[HSE06 hybrid DFT] Ca₂ScSbO₆ (P2₁/c, no. 14): lattice thermal conductivity (LTC) along the highest-LTC direction, HSE06-BTE, 300 K = 7.09 W/mK
[HSE06 hybrid DFT] HgZn₂Se₃ (Cc, no. 9): lattice thermal conductivity (LTC) along the highest-LTC direction, HSE06-BTE, 300 K = 2.49 W/mK
[HSE06 hybrid DFT] Ca4PdO6 (R-3c), temperature: 300: lattice thermal conductivity (LTC) along the highest-LTC direction, HSE06-BTE, 300 K = 5.02 W/mK, orientation-averaged phonon thermal conductivity at 300 K excluding phonon-isotope scattering (BTE with the HSE06 hybrid functional) = 3.81 W/mK, Γ_4ph/Γ_total of heat-carrying modes (300 K, BTE, HSE06) = 9.7 %, Λ at κ_cum/κL = 0.5 (HSE06 phonon BTE, 300 K) = 11.9 nm, lattice contribution to the a-axis thermal conductivity at 300 K (HSE06 + BTE) = 3.17 W/mK, κ_lat along the b axis at 300 K from the phonon Boltzmann equation in HSE06 = 3.17 W/mK
[HSE06 hybrid DFT] CaMg₂Ga₂N₄ (Cm, no. 8): lattice thermal conductivity (LTC) along the highest-LTC direction, HSE06-BTE, 300 K = 14.31 W/mK
[HSE06 hybrid DFT] FeIrO₄ (I4₁md, no. 109), temperature: 300 (remark: without scattering by spins): lattice thermal conductivity (LTC) along the highest-LTC direction, HSE06-BTE, 300 K = 17.95 W/mK, orientation-averaged phonon thermal conductivity at 300 K excluding phonon-isotope scattering (BTE with the HSE06 hybrid functional) = 17.58 W/mK, lattice contribution to the a-axis thermal conductivity at 300 K (HSE06 + BTE) = 17.30 W/mK, κ_lat along the b axis at 300 K from the phonon Boltzmann equation in HSE06 = 17.30 W/mK, c-axis κl at T = 300 K obtained by solving the BTE at the HSE06 level = 17.95 W/mK
[HSE06 hybrid DFT] Cu2GaBS4 (I-4): lattice thermal conductivity (LTC) along the highest-LTC direction, HSE06-BTE, 300 K = 6.15 W/mK
[HSE06+D3] ZrOTe (P4/nmm, no. 129), temperature: 300: lattice thermal conductivity (LTC) along the highest-LTC direction, HSE06-BTE, 300 K = 15.58 W/mK, orientation-averaged phonon thermal conductivity at 300 K excluding phonon-isotope scattering (BTE with the HSE06 hybrid functional) = 11.73 W/mK, Γ_4ph/Γ_total of heat-carrying modes (300 K, BTE, HSE06) = 3.4 %, Λ at κ_cum/κL = 0.5 (HSE06 phonon BTE, 300 K) = 42.4 nm, lattice contribution to the a-axis thermal conductivity at 300 K (HSE06 + BTE) = 15.58 W/mK, κ_lat along the b axis at 300 K from the phonon Boltzmann equation in HSE06 = 15.58 W/mK
[HSE06 hybrid DFT] ordered InAs₀.₂₅P₀.₇₅ (Amm2, no. 38), temperature: 300: lattice thermal conductivity (LTC) along the highest-LTC direction, HSE06-BTE, 300 K = 43.97 W/mK, orientation-averaged phonon thermal conductivity at 300 K excluding phonon-isotope scattering (BTE with the HSE06 hybrid functional) = 41.38 W/mK, Γ_4ph/Γ_total of heat-carrying modes (300 K, BTE, HSE06) = 25.1 %, Λ at κ_cum/κL = 0.5 (HSE06 phonon BTE, 300 K) = 752.6 nm, lattice contribution to the a-axis thermal conductivity at 300 K (HSE06 + BTE) = 43.97 W/mK, κ_lat along the b axis at 300 K from the phonon Boltzmann equation in HSE06 = 39.28 W/mK
[HSE06 hybrid DFT] CsMgScS₃ (Cmcm, no. 63), temperature: 300: lattice thermal conductivity (LTC) along the highest-LTC direction, HSE06-BTE, 300 K = 3.08 W/mK, orientation-averaged phonon thermal conductivity at 300 K excluding phonon-isotope scattering (BTE with the HSE06 hybrid functional) = 2.08 W/mK, Γ_4ph/Γ_total of heat-carrying modes (300 K, BTE, HSE06) = 16.9 %, Λ at κ_cum/κL = 0.5 (HSE06 phonon BTE, 300 K) = 6.6 nm, lattice contribution to the a-axis thermal conductivity at 300 K (HSE06 + BTE) = 3.08 W/mK, κ_lat along the b axis at 300 K from the phonon Boltzmann equation in HSE06 = 0.61 W/mK
[HSE06 hybrid DFT] zincospiroffite (Zn₂Te₃O₈): lattice thermal conductivity (LTC) along the highest-LTC direction, HSE06-BTE, 300 K = 2.03 W/mK
[HSE06 hybrid DFT] HfAsTe (Immm, no. 71), temperature: 300 (remark: without scattering by electrons; metallic, and in good metals electrons carry most of the heat; the lattice part leaves out scattering by electrons, so may be too high): lattice thermal conductivity (LTC) along the highest-LTC direction, HSE06-BTE, 300 K = 16.27 W/mK, orientation-averaged phonon thermal conductivity at 300 K excluding phonon-isotope scattering (BTE with the HSE06 hybrid functional) = 15.09 W/mK, lattice contribution to the a-axis thermal conductivity at 300 K (HSE06 + BTE) = 15.26 W/mK, κ_lat along the b axis at 300 K from the phonon Boltzmann equation in HSE06 = 16.27 W/mK, c-axis κl at T = 300 K obtained by solving the BTE at the HSE06 level = 11.27 W/mK
[HSE06+D3] BiS₂ (C2/m, no. 12), temperature: 300: lattice thermal conductivity (LTC) along the highest-LTC direction, HSE06-BTE, 300 K = 2.27 W/mK, orientation-averaged phonon thermal conductivity at 300 K excluding phonon-isotope scattering (BTE with the HSE06 hybrid functional) = 1.65 W/mK, Γ_4ph/Γ_total of heat-carrying modes (300 K, BTE, HSE06) = 10.9 %, Λ at κ_cum/κL = 0.5 (HSE06 phonon BTE, 300 K) = 21.6 nm, lattice contribution to the a-axis thermal conductivity at 300 K (HSE06 + BTE) = 1.70 W/mK, κ_lat along the b axis at 300 K from the phonon Boltzmann equation in HSE06 = 2.27 W/mK
[HSE06 hybrid DFT] TlPrTe₂ (R3̄m, no. 166): lattice thermal conductivity (LTC) along the highest-LTC direction, HSE06-BTE, 300 K = 0.93 W/mK
[HSE06 hybrid DFT] LaAgO₂ (R3̄m, no. 166): lattice thermal conductivity (LTC) along the highest-LTC direction, HSE06-BTE, 300 K = 18.24 W/mK
[HSE06 hybrid DFT] AgCuGa₂Te₂S₂ (C2, no. 5), temperature: 300: lattice thermal conductivity (LTC) along the highest-LTC direction, HSE06-BTE, 300 K = 1.50 W/mK, orientation-averaged phonon thermal conductivity at 300 K excluding phonon-isotope scattering (BTE with the HSE06 hybrid functional) = 1.31 W/mK, Γ_4ph/Γ_total of heat-carrying modes (300 K, BTE, HSE06) = 18.7 %, Λ at κ_cum/κL = 0.5 (HSE06 phonon BTE, 300 K) = 43.9 nm, lattice contribution to the a-axis thermal conductivity at 300 K (HSE06 + BTE) = 1.18 W/mK, κ_lat along the b axis at 300 K from the phonon Boltzmann equation in HSE06 = 1.24 W/mK
[HSE06 hybrid DFT] TbAgPd₆O₈ (Pm3̄, no. 200): lattice thermal conductivity (LTC) along the highest-LTC direction, HSE06-BTE, 300 K = 13.31 W/mK, κL enhancement of the isotopically pure crystal over natural abundance at 300 K in HSE06 = 4.1 %
[HSE06 hybrid DFT] RbCu₂VS₄ (Ama2, no. 40): lattice thermal conductivity (LTC) along the highest-LTC direction, HSE06-BTE, 300 K = 0.76 W/mK
[HSE06 hybrid DFT] ordered HgGeAs₀.₅P₁.₅ (C2, no. 5), temperature: 300: lattice thermal conductivity (LTC) along the highest-LTC direction, HSE06-BTE, 300 K = 2.67 W/mK, orientation-averaged phonon thermal conductivity at 300 K excluding phonon-isotope scattering (BTE with the HSE06 hybrid functional) = 2.55 W/mK, Γ_4ph/Γ_total of heat-carrying modes (300 K, BTE, HSE06) = 17.5 %, Λ at κ_cum/κL = 0.5 (HSE06 phonon BTE, 300 K) = 87.5 nm, lattice contribution to the a-axis thermal conductivity at 300 K (HSE06 + BTE) = 2.54 W/mK, κ_lat along the b axis at 300 K from the phonon Boltzmann equation in HSE06 = 2.52 W/mK
[HSE06 hybrid DFT] ordered Mg₀.₂Zn₀.₈S (P3m1, no. 156): lattice thermal conductivity (LTC) along the highest-LTC direction, HSE06-BTE, 300 K = 22.50 W/mK
[HSE06 hybrid DFT] SrCu₂O₂ (I4₁/amd, no. 141), temperature: 300: lattice thermal conductivity (LTC) along the highest-LTC direction, HSE06-BTE, 300 K = 2.44 W/mK, orientation-averaged phonon thermal conductivity at 300 K excluding phonon-isotope scattering (BTE with the HSE06 hybrid functional) = 2.29 W/mK, Γ_4ph/Γ_total of heat-carrying modes (300 K, BTE, HSE06) = 20.5 %, Λ at κ_cum/κL = 0.5 (HSE06 phonon BTE, 300 K) = 10.9 nm, lattice contribution to the a-axis thermal conductivity at 300 K (HSE06 + BTE) = 2.20 W/mK, κ_lat along the b axis at 300 K from the phonon Boltzmann equation in HSE06 = 2.20 W/mK
[HSE06 hybrid DFT] Cu₂AlBS₄ (I4̄, no. 82): lattice thermal conductivity (LTC) along the highest-LTC direction, HSE06-BTE, 300 K = 6.91 W/mK
[HSE06 hybrid DFT] RaZnOS (Cmcm): lattice thermal conductivity (LTC) along the highest-LTC direction, HSE06-BTE, 300 K = 3.64 W/mK
[HSE06 hybrid DFT] ilmenite ZnSnO₃, temperature: 300: lattice thermal conductivity (LTC) along the highest-LTC direction, HSE06-BTE, 300 K = 6.99 W/mK, orientation-averaged phonon thermal conductivity at 300 K excluding phonon-isotope scattering (BTE with the HSE06 hybrid functional) = 6.38 W/mK, Γ_4ph/Γ_total of heat-carrying modes (300 K, BTE, HSE06) = 13.2 %, Λ at κ_cum/κL = 0.5 (HSE06 phonon BTE, 300 K) = 36.0 nm, lattice contribution to the a-axis thermal conductivity at 300 K (HSE06 + BTE) = 6.99 W/mK, κ_lat along the b axis at 300 K from the phonon Boltzmann equation in HSE06 = 6.99 W/mK
[HSE06 hybrid DFT] chalcopyrite ZnSnP₂: lattice thermal conductivity (LTC) along the highest-LTC direction, HSE06-BTE, 300 K = 39.02 W/mK, κL enhancement of the isotopically pure crystal over natural abundance at 300 K in HSE06 = 12.7 %